Simulation summary

With r²SCAN+rVV10, we obtain for In4SbS8 [Cm] a Sb local moment of 0.11 μB.